Simulation summary

(110)-oriented NbAu₂Ag surface in P4/mmm, no. 123, d_slab = 4.1 Å; PBEsol; WF: 4.54 eV
(110)-oriented Zr₂Co₃Si₄ surface in Cmce, no. 64, d_slab = 9.6 Å; r²SCAN; WF: 4.40 eV
(100)-oriented LaPdCuSn₂ surface in P4/nmm, no. 129, d_slab = 4.5 Å; HISS; WF: 4.30 eV
(010)-oriented TaVWSi₆ surface in Fmm2, no. 42, d_slab = 15.8 Å; r²SCAN; WF: 4.30 eV
(110)-oriented Ti₂FeIn surface in P4/mmm, no. 123, d_slab = 8.2 Å; r²SCAN; WF: 4.48 eV
PtNi2 in C2/m, (100) surface, 7.7 Å film; r²SCAN; WF: 4.54 eV
(100)-oriented TaZn₈ surface in I4/mmm, no. 139, d_slab = 8.2 Å; r²SCAN+SOC; WF: 4.23 eV
(11-20)-oriented hexagonal FeNiGe surface, d_slab = 8.0 Å; N12 (remark: not the ground state); WF: 4.48 eV